At the harmonic transition-state theory on rev-vdW-DF2 level, cyclo[CH(O)CH₂CH₂CHCHCH]* → chd* + O* on Ru(10-15) (chd: 1,3-cyclohexadiene) (remark: this method missed its lab check on barriers) shows a log10 of the forward rate constant in s⁻¹ (200 °C) of 10.1, a log10 of the forward rate constant in s⁻¹ (300 °C) of 10.7, a log10 of the forward rate constant in s⁻¹ (400 °C) of 11.2 and a log10 of the backward rate constant in s⁻¹ (300 °C, per site at unit coverages) of -2.2.